clean Ru(0001) surface versus an a-SiO<sub>2</sub> surface with 4.1 OH groups per nm², initial uptake of bis(cyclopentadienyl)ruthenium after the inhibitor acetic acid (100 Pa; a full layer wherever it stays), precursor at 10 Pa by transition-state theory on rev-vdW-DF2//r2SCAN+rVV10 (no better than guessing on published processes) (remark: this method missed its lab check on sticking probabilities; first steps on ideal surfaces, not a film's selectivity; one patch of a glass that a learned potential made; the slab has a lower form; this approach missed its lab check on selectivity; uptake on Ru(0001) may be too low; uptake on SiO2 may be too high) → log10[uptake rate on Ru(0001) / uptake rate on SiO<sub>2</sub>] at 150 °C -38.0